CoMg2Sc2 (space group I4/mmm) by r2SCAN -> d ln M/d ln V 0.70, incompressibility K 58.6 GPa
PdTi3O (space group I4/mcm) by r2SCAN -> d ln M/d ln V 5.03, incompressibility K 173 GPa
CoMn (space group Pm-3m) by r2SCAN -> d ln M/d ln V 0.26, incompressibility K 204 GPa
Gd4BC2Br3 (space group P21/m) by r2SCAN -> d ln M/d ln V 0.04, incompressibility K 58.4 GPa
Fe5NiSi2 (space group P-4m2) by r2SCAN -> d ln M/d ln V 1.06, incompressibility K 190 GPa
Co2Ni2Ga (space group R-3m) by r2SCAN -> d ln M/d ln V 0.64, incompressibility K 186 GPa
L21 VRu2Ge by r2SCAN -> d ln M/d ln V 1.49, incompressibility K 257 GPa
Ti3MnTe6 (space group R-3) by r2SCAN -> d ln M/d ln V 0.88, incompressibility K 38.7 GPa
IrBa3 (space group P63/mcm) by r2SCAN+rVV10 -> d ln M/d ln V -5.55, incompressibility K 9.4 GPa
PtNi5 (space group P4/mmm) by r2SCAN -> d ln M/d ln V 0.84, incompressibility K 221 GPa
Zn4Cu5V (space group P4/mmm) by r2SCAN -> d ln M/d ln V 1.85, incompressibility K 135 GPa
RuMgSc4 (space group P4/mmm) by r2SCAN -> d ln M/d ln V 0.64, incompressibility K 64.2 GPa